First-principles data

Calculations on Ru on Al's site in Al2SbAs [P-4m2] (an ordered alloy, in the growth that favours it most, with chemical potentials relative to the elements of -1.3 eV for Ru and -0.48 eV for Al) with r²SCAN+rVV10 with HSE06 band edges (remark: the defect may not keep this charge in a larger cell; not checked against measurements) yield a defect formation energy ΔH$_D$,q (q = +2, E$_F$ = E$_V$) of 3.29 eV.
Calculations on substitutional O on the C site at the 30° Shockley partial dislocation in carbon [Fd$\bar{3}$m, cubic] (Burgers vector 1/6⟨112⟩, line along ⟨110⟩, glide plane (111), core structure: glide set, with its core atoms paired along the line, one defect per 10.1 Å of line) with HSE06 on r²SCAN geometries (remark: the same calculation in r2SCAN missed its lab check in Si) yield a defect–dislocation interaction energy, attraction counted as positive, Fermi energy 0.07 eV above the valence band edge of 2.82 eV and a defect–dislocation interaction energy, attraction counted as positive, Fermi energy 5.13 eV above the valence band edge of 4.08 eV.
With RPBE//rev-vdW-DF2, we obtain for the decomposition of TaCl* to Ta* and Cl* on the (10$\bar{1}$2) surface of TaSi$_2$, Si-terminated and precovered with 15.7 Si per nm² (in-plane cell area 1.53 nm²) (remark: this method puts whole depositions too far uphill; an adsorbed state may be short-lived; the surface itself rearranges; the layer rearranges into a lower form than its reference; the layer has a lower arrangement that the search missed; the layer is metastable) a ΔE$_{rxn}$ (species adsorbed separately) of 0.77 eV.
With GGA-PBEsol, we obtain for argon diffusion along the Σ5 (210)[001] symmetric tilt grain boundary in fcc rhodium (remark: the same calculation in r2SCAN missed its lab check) an E$_{segr}$ vs the solute in its ground-state site in bulk Rh (<0 = bound) of -2.09 eV.
Calculations on C on Al's site next to Mg on Al's site in α-Al2O3 [R-3c] (charge +2, spin 1, about C1 symmetry) with DD-PBE0 on HSE06 geometries yield a net spin magnetization summed over all Al sites of -0.04 electrons, a net spin magnetization summed over all C sites of 0.00 electrons, a net spin magnetization summed over all Mg sites of 0.00 electrons and a net spin magnetization summed over all O sites of 2.04 electrons.
With r²SCAN, we obtain for cubic SrTiO$_3$ (Pm-3m) with Sn at 3.7% of the Ti positions and a dopant density of 6.2 × 10²⁰ /cm³ (neutral dopants arranged periodically, fixed undoped r2SCAN cell, without spin-orbit interaction) (remark: not checked against measurements; forms that distort the whole host were lower) a ratio of doped to pristine conduction band velocity where E$_F$ would lie with one electron per dopant, corrected for the array's zone folding of 1.01, a conduction-band spectral weight after unfolding, at the energy one electron per impurity atom would reach of 75 %, a tin admixture in the conduction band at the level reached if each dopant gave one electron of 0.0 % and a contribution of the replaced host atom to the conduction band before doping, at the Fermi level for one electron per dopant of 3.6 %.
With PBEsol ΔSCF on r²SCAN+rVV10 geometries, we obtain for a Ru atom (bonded to 4 O) of intact adsorbed RuO4 on dimerized (100) face of Si$_{0.5}$Ge$_{0.5}$, each dimer carrying OH on its silicon atom and H on its germanium atom, with the OH groups zigzagging from side to side along the row (adsorbate coverage of 0.82 per nm²) (remark: its lab check passed, but had no case like this; one random arrangement of the alloy; its calibration, in a metal, may not carry over; at best metastable, as a reacted form is lower; a bond of the surface opens; less sure, as electrons probably drifted into a level that the hole pulls down; functionals disagree widely; less sure for a transition metal in a compound) an E$_B$(Ru 3d5/2) (adsorbate-free surface E$_{vac}$ = 0, calibrated to one experimental line) of 288.06 eV.
With binary-encounter-Bethe (BEB) theory on G0W0 levels//ωB97X-D3(BJ), we obtain for gaseous EtCOMe (name: 2-butanone) (remark: not checked against measurements) a total ionisation cross section σ$_{ion}$ for 10 eV electrons of 0.0145 Å², a total ionisation cross section σ$_{ion}$ for 12 eV electrons of 0.199 Å², a total ionisation cross section σ$_{ion}$ for 15 eV electrons of 1.00 Å², a total ionisation cross section σ$_{ion}$ for 20 eV electrons of 3.60 Å², a total ionisation cross section σ$_{ion}$ for 30 eV electrons of 7.70 Å² and a total ionisation cross section σ$_{ion}$ for 50 eV electrons of 11.3 Å².
Calculations on an N vacancy near the interface of Si3N4 on the polar faces of Al0.25Ga0.75N (1.4 Å into the Al0.25Ga0.75N from interface 1, the metal face, (0001), of Al0.25Ga0.75N against Si3N4) with TASK (remark: one site in one model; shallow levels aren't counted) yield a stable charge state at the VBM of Al$_{0.25}$Ga$_{0.75}$N of 3 e and a favored charge state under n-type-limit conditions, E$_F$ = E$_C$ of Al$_{0.25}$Ga$_{0.75}$N of -1 e.
With transition-state theory on ωB97M-V//r²SCAN+rVV10 with a CCSD(T) cluster correction, we obtain for the reaction O-H* + O-NbF4* → (O)2NbF3* + HF (later ligand exchange; following O-H* + NbF5 → O-NbF4* + HF; the grafted Nb is bonded to one O and one OH of the surface) on amorphous SiO$_2$ surface with an OH density of 4.1 nm⁻² (A = 1.45 nm² per surface cell) (remark: r2SCAN+rVV10 missed its lab check on barriers; a lower path may exist; one patch of a glass that a learned potential made; the products lie above the transition state; the saddle may be that of another motion) a lg(k/s⁻¹) at 100 °C of -0.7, a lg(k/s⁻¹) at 200 °C of 2.4, a lg(k/s⁻¹) at 300 °C of 4.4 and a lg(k/s⁻¹) at 400 °C of 5.8.
Calculations on the reaction Ru(acac)2(CO)$_2$* → Ru(acac)(CO)$_2$* + acac* on Ru(10$\bar{1}$5) precovered with 5.9 O per nm² (1.69 nm² cell, acac: acetylacetonate) with RPBE//rev-vdW-DF2 (remark: the layer rearranges into a higher form than its reference, and a lower one may exist; the search may have missed a lower arrangement of the layer; the clean surface was searched harder than the layer; DFT didn't follow the whole path; the clean surface's value is doubtful; it binds differently on the clean surface) yield a difference in gas-referenced transition-state energy between the covered and clean surfaces (covered − clean) of 2.45 eV.
With harmonic transition-state theory on RPBE//rev-vdW-DF2, we obtain for the reaction Ir(cod)(Cp)* → Ir(cyclo[CCHCHCHCH])(cod)* + H* on Ir(111) (cod: 1,5-cyclooctadiene) (remark: an adsorbate's ring lies on the surface, and has nearly left its metal; the barrier may be too low, as DFT didn't follow the whole path) a log10 of the site-normalized backward rate constant in s⁻¹ at unit coverages, 300 °C of -3.2.
Calculations on a Ga atom (bonded to 4 O; 3.96 Å from the defect) at an O vacancy with one H 3.4 Å away (charge -1; as H on metal; the missing O was bonded to 3 In and 1 Ga; the metals nearest to the vacant site are Ga at 1.5 Å, Zn at 1.9 Å, Ga at 2.2 Å, Zn at 3.2 Å and Ga at 3.3 Å) in a-InGaZnO$_4$ with LAK on r²SCAN geometries (remark: such values missed their lab check; a learned potential made the glass; metals trap two of the electrons, and in HSE06 such forms are almost never as stable as charge +1) yield a C_Q (e²qQ/h) of ⁷¹Ga of -14.2 MHz.
With HSE06-D3(BJ)//r²SCAN+rVV10, we obtain for the reaction Sn(NH2)* + F* + NH3(g) → Sn(NH2)2* + HF(g) at a top Sn atom (originally bonded to 5 O and 1 F) on fluorinated (110) surface of rutile SnO$_2$ bearing 9.3 F atoms per nm² (surface area of 1.29 nm² per cell) (remark: not checked against measurements; a state may be metastable; sensitive to the slab's thickness) a reaction energy ΔE for taking up the ligand of 1.89 eV.
With HSE06 on r²SCAN geometries, we obtain for a Zn atom (bonded to 4 O and 1 H; to 4 O without the defect; 1.87 Å from the defect) at an O vacancy holding two H (charge 0; as two H on metals; the missing O was bonded to 2 In and 2 Zn; nearest metals In at 2.2 Å, In at 2.2 Å, Zn at 2.4 Å, Zn at 3.1 Å and Zn at 3.1 Å) in amorphous 2:1:3 indium-gallium-zinc oxide (remark: such values missed their lab check; a learned potential made the glass; the sign means little, as η is near 1) a ⁶⁷Zn quadrupolar coupling constant C_Q of 16.2 MHz.
With rev-vdW-DF2, we obtain for the band of the C-H stretch of CH3 bonded to N (the lower in wavenumber of 2 such; one mode per cell) at the reacting site after the step SiMe3(NMe2) → SiMe3* + NMe2* on pristine Al(111) (in-plane cell area of 1.1 nm²) (remark: such values missed their lab check in r2SCAN+rVV10; the product may have lower forms) a harmonic frequency ω of 2830 cm⁻¹.
With r²SCAN+rVV10, we obtain for OH adsorbed on amorphous Ta2O5 with 4.7 OH per nm² (coverage 0.79 per nm², intact) (remark: one small patch, and a learned potential made the glass; the surface is metastable, as it has a lower form; at best metastable, as a reacted form is lower in r2SCAN+rVV10) a Q$_{Bader}$(adsorbate), net of -0.56 e, a shift in the local vacuum level above the surface upon adsorption of 0.50 eV and an unsigned net spin moment of the adsorbate by Hirshfeld population analysis of 0.00 μ_B.
With G0W0@ωB97X-D3(BJ)//ωB97X-D3(BJ), we obtain for gaseous Y(iPr-fmd) (name: (N,N'-diisopropylformamidinato)yttrium) (remark: not checked against measurements) a binding energy of occupied level 19 counted down from the HOMO, degenerate levels counted once of 22.5 eV, a binding energy of occupied level 20 counted down from the HOMO, degenerate levels counted once of 23.9 eV, a binding energy of occupied level 21 counted down from the HOMO, degenerate levels counted once of 25.1 eV, a binding energy of occupied level 22 counted down from the HOMO, degenerate levels counted once of 27.2 eV, a binding energy of occupied level 23 counted down from the HOMO, degenerate levels counted once of 29.1 eV and a binding energy of occupied level 24 counted down from the HOMO, degenerate levels counted once of 32.7 eV.
Calculations on tellurium-site fluorine next to a cadmium-site vacancy in zinc blende cadmium(II) telluride [F$\bar{4}$3m, cubic] (charge -1, atom: Cd with 1 F at 2.21 Å and 3 Te at 2.82 to 2.88 Å, 2.2 Å from the defect) with r²SCAN ΔSCF (remark: such values missed their lab check, which had only other elements) yield a change in cadmium 3d binding energy from its perfect-crystal value of -0.16 eV, a Cd 3d initial-state CLS vs. defect-free bulk of -0.40 eV and a final-state term of the Cd 3d CLS (referenced to the defect-free bulk) of 0.24 eV.
Calculations on an extra Mn atom in fluorosilicate glass (SiOF) with 7% F (charge +2, mean over cells' lowest sites) with r²SCAN (remark: the glass is a bond-switching model) yield a Bader charge of Mn of 1.60 e and a spin moment of the whole cell (N↑ − N↓) of 5 μ_B.
With PBEsol ΔSCF on r²SCAN+rVV10 geometries, we obtain for a surface O atom (bonded to 3 Hf, and to Zr of the adsorbate; 0.4 Å below the adsorbate-free surface's top heavy atom) beside intact adsorbed Zr(NMe2)4 on clean ($\bar{1}$11) face of HfO$_2$ in the monoclinic phase (adsorbate coverage of 0.76 per nm²) (remark: its lab check passed, but had no case like this) an E$_B$(O 1s) (adsorbate-free surface E$_{vac}$ = 0, calibrated to one experimental line) of 535.39 eV and an oxygen 1s core-electron binding energy shift (ΔCEBE) from the same level in the substrate of -0.27 eV.
With LC-ωPBE-D3(BJ)/SMD//B3LYP-D4, we obtain for the hydrolytic Si-O bond cleavage in Si(SiH$_3$)$_3$-OH, representing silicon, by water in water (3 further explicit waters, in pure water, a second alternative to the lowest path found, associative path) (remark: this method missed its lab check) a Gibbs free energy barrier at 25 °C (largest rise from the reactants or any preceding minimum) of 108.1 kJ mol⁻¹.
With GGA-PBEsol, we obtain for the band of the antisymmetric deformation of CH3 bonded to Si and W (mixed with the umbrella of CH3 bonded to Si and W; the lower in wavenumber of 2 such; 2 modes per cell) at the reacting site after the step SiMe3(NMe2) → SiMe3* + NMe2* on bare W(110) (1.1 nm² cell) (remark: such values missed their lab check in r2SCAN+rVV10; the product may have lower forms) an intensity-weighted centroid of the harmonic frequencies of 1215 cm⁻¹.
Calculations on decomposition of AlH(CH$_3$)$_2$* to Al(CH$_3$)$_2$* + H* on Al/Ni-terminated NiAl(110) preloaded with 2.4 (Cp)/nm² (in-plane cell area 1.64 nm²) with rev-vdW-DF2 (remark: this method missed its lab check on clean surfaces' barriers; the layer rearranges into a higher form than its reference, and a lower one may exist; the search may have missed a lower arrangement of the layer; any barrier to entering the layer is left out) yield an E$_{TS}$ relative to the gas-phase reactant of -1.60 eV.
Calculations on an isolated slab with 8 metal-atom layers built from bulk ferroelectric Pca21 ZrO$_2$ in the (011) orientation (polar c direction, ε$_∥$ = -3% (biaxial), both faces bare) with r²SCAN+rVV10 (remark: not checked against measurements; includes the effect of the field from its faces' net charge; it may have no barrier to the lower form; only metastable) yield a surface excess energy per unit area, averaged over both sides and referenced to the equally strained crystal of 2.262 J m-2, an E − E$_{bulk}$(monoclinic P21/c, unstrained) of 735.8 meV per cation and a ΔE above the lowest-energy configuration found for the same film of 222 meV per cation.
With optB88-vdW//rev-vdW-DF2, we obtain for adsorbed CH$_3$CH$_2$CH$_2$CH$_3$ on Al/Ru-terminated RuAl(110) (remark: the same calculation in rev-vdW-DF2 missed its lab check) a surface binding energy of the adsorbate, E$_b$ (negative if bound) of -0.71 eV and a formation energy relative to CH$_4$(g) and H$_2$(g) of 1.25 eV.
Calculations on a cobalt interstitial in cubic boron monoarsenide (defect charge +1, spin magnetic moment 2 μ$_B$) with GGA-PBEsol (remark: from a small supercell, whose images affect the defect strongly) yield a separation between the cobalt atom and each of its 4 nearest boron atoms of 2.12 Å, a k$_{stretch}$(Co–B) for the 4 nearest B atoms of 3.4 eV/Å², a separation between the cobalt atom and each of its 6 nearest arsenic atoms of 2.46 Å and a k$_{stretch}$(Co–As) for the 6 nearest As atoms of 3.9 eV/Å².
Calculations on CH$_3$I(ads) → CH$_3$(ads) + I(ads) on Al/Cu-terminated η2-CuAl(001) in the b < c < a axis setting with harmonic transition-state theory on r²SCAN+rVV10//rev-vdW-DF2 (remark: the same calculation in rev-vdW-DF2 missed its lab check on barriers) yield a log10(k$_f$/s⁻¹) at 200 °C of 7.1, a log10(k$_f$/s⁻¹) at 300 °C of 8.0, a log10(k$_f$/s⁻¹) at 400 °C of 8.6, a log10 of the site-normalized backward rate constant in s⁻¹ at unit coverages, 300 °C of -9.8 and a log10 of the reactive sticking coefficient at 300 °C of -1.8.
With r²SCAN, we obtain for an In atom (with a share of the trapped electrons; neighbours O at 2.11, 2.18 and 2.21 Å; nearest metal Ga at 2.63 Å; 3.56 Å from the defect) at interstitial H (charge -1; as a hydroxyl; nearest metals Zn at 2.3 Å, Zn at 2.4 Å, Ga at 2.5 Å, Ga at 2.6 Å and Zn at 2.7 Å) in amorphous 2:3:1 indium-gallium-zinc oxide (remark: a learned potential made the glass; metals trap two of the electrons, and in HSE06 such forms are almost never as stable as charge +1) a number of s electrons gained within the atom's sphere on introducing the defect of 0.21.
With r²SCAN+rVV10 on r²SCAN geometries, we obtain for (110) cleavage of nickel monosilicide [Pnma, orthorhombic] (MnP structure type (lattice constants b < a < c), non-planar cut whose two sides interpenetrate by 0.40 Å, symmetric Si termination) (remark: not checked against measurements) a Griffith work of fracture after relaxation in a 1×1 in-plane cell (both fracture surfaces together) of 4.34 J m-2.
With HSE, we obtain for gallium-site hafnium next to gallium-site lithium in beta-gallia (ground-state configuration in each charge state) (remark: not checked against measurements) a relaxation volume of the defect with charge -1, electron chemical potential at the VBM of 10.6 Å³, a relaxation volume for q = -1, E$_F$ at the CBM of 3.2 Å³, a change in formation energy per unit tensile biaxial strain in the (001) plane for charge state -1 with the Fermi level at the valence band maximum of -148 meV/% and a formation energy change per unit tensile strain under [100] uniaxial stress, q = -1, E$_F$ at the valence band maximum of -40 meV/%.
Calculations on cation-codoped polar orthorhombic ZrO$_2$ containing Ba (6.25% of cation sites) and Ta (12.5% of cation sites) (fully relaxed, single Zr$_{26}$Ta$_4$Ba$_2$O$_{64}$ SQS) with r²SCAN+rVV10 yield an average Bader charge of Ta of 3.03 e, an average Bader charge of Zr of 2.68 e, an average Bader charge of Ba of 1.53 e and an average Bader charge of O of -1.33 e.